| compound | space group | system | functional | remark | result | expt. |
|---|---|---|---|---|---|---|
| Np | P4/nmm, No. 129 | (001) in-plane biaxial strain of +1.2% | PBEsol | - | theoretical band-gap energy 0.00 eV | unstrained Np (β, P4/nmm): band gap 0 eV (metallic, no gap) |
| Cu2STe | R3m | at 4.5 GPa | r2SCAN | - | mean density of states in a window of roughly ±0.4 eV centred on EF 0.652 states/eV per atom | - |
| Pb₄H₆Cl₁₀Si₄ | P1̄, No. 2 | uniaxially strained by -2.4% along [100] | r2SCAN+D3(BJ) | doubtful | conduction-band effective mass 1.04 m_0 | - |
| BaScAuTe₃ | Cmcm, No. 63 | ε_biax = -2.4% in the (001) plane, all other strains zero | HSE06 | - | nearest-neighbor distance averaged over all atoms 2.880 Å; minimum first-shell coordination distance d_min of Sc 2.953 Å; longest Sc–neighbour distance in the first coordination sphere 3.014 Å | - |
| Fe₄Ni₂GaSn | P4̄m2, No. 115 | - | MS-B86bl | doubtful: it includes the strain energy of another functional's geometry | formation energy -0.17 eV atom⁻¹ | - |
| Hf3VFe4 | P4/mmm | - | PBEsol+SOC | - | mean density of states in a window of roughly ±0.2 eV centred on EF 0.705 states/eV per atom; maximum spin magnetic moment on a single atom 0.705 μB; max. abs. orbital moment on a single atom 0.016 μB | - |
| PbFI | - | sheet, +2% uniaxial strain in its plane, at right angles to a shortest lattice vector | HSE06 | - | theoretical band-gap energy 3.14 eV | - |
| CrPd₃ | I4/mmm, No. 139 | - | r2SCAN+SOC | - | mean density of states in a window of roughly ±0.2 eV centred on EF 1.236 states/eV per atom; maximum spin magnetic moment on a single atom 3.519 μB; max. abs. orbital moment on a single atom 0.036 μB | - |
| BAlN₂ | Pca2₁, No. 29 | (001) in-plane biaxial strain of +1.5% | LDA | - | theoretical band-gap energy 4.23 eV | - |
| BiTlF₆ | Fm3̄m, No. 225 | uniaxially strained by -1.2% along [001] | PBEsol | - | strain energy 2.055 meV per atom; σ_uniaxial (tensile > 0) -2.288 GPa | - |
| rhombohedral KNbO₃ | - | - | vdW-DF-cx | - | arithmetic mean of the Voigt and Reuss shear moduli 50.38 GPa; modulus of elasticity (Hill average) 134.6 GPa; stiffness matrix element C11 240.8 GPa; stiffness matrix element C12 97.99 GPa; stiffness matrix element C13 78.06 GPa | - |
| Pd₆NiBi | P4/mmm, No. 123 | - | LDA | - | compression modulus 190 GPa | - |
| Cu₂Al₃ | I4/mmm, No. 139 | - | PET-OMat-S (machine-learned potential) | - | formation energy -0.13 eV atom⁻¹ | - |
| CuAuNiSn₂ | P3m1, No. 156 | - | LDA | - | lowest optical phonon frequency at Γ (imaginary shown as negative) 57.16 1/cm | - |
| CrTa2CN2 | I4/mmm | - | HSE06 | - | mean density of states in a window of roughly ±0.2 eV centred on EF 0.116 states/eV per atom; spin polarization ratio near the Fermi energy -15.79 %; maximum spin magnetic moment on a single atom 2.849 μB | - |
| C₉H₁₁NO₃ | P1, No. 1 | - | HSEsol | doubtful | harmonic average of the effective mass of holes over crystal directions 6.486 m_0 | - |